DFT results

Q: What does GGA-PBE give for vacancy-ordered double perovskite Cs2PtBr6 in Fm-3m?
A: The volume is 37.5 Å³/atom.